Calculated properties

GaN, Cr atom occupying a Ga lattice site (CrGa), charge 0, spin 3/2, about C1 symmetry, nucleus: Ga with 4 N at 1.95 Å, 3.2 Å from the atom with the most spin by PBEsol on HSE06 geometries -> quadrupole coupling eQVzz/h of ⁶⁹Ga -2.22 MHz, net spin on the atom (in its Voronoi cell) 0.012 electrons
β-Ga₂O₃, interstitial C atom (Cᵢ), charge +3, spin 1/2, about Cs symmetry, nucleus: Ga with 6 O at 1.87 to 2.16 Å, 2.56 Å from the atom with the most spin by PBEsol on HSE06 geometries (remark: this charge is never the stable one; the sign means little, as η is near 1) -> quadrupole coupling eQVzz/h of ⁶⁹Ga 21.3 MHz
InGaZnO₄ (P2/m, No. 10), Si–Li defect pair (SiGa–LiZn), Ga and Zn ordered in rows, charge +1, spin 1/2, about C1 symmetry, nucleus: Ga with 5 O at 1.87 to 2.08 Å, 1.92 Å from the atom with the most spin by r2SCAN on HSE06 geometries -> quadrupole coupling eQVzz/h of ⁶⁹Ga 11.0 MHz, net spin on the atom (in its Voronoi cell) -0.011 electrons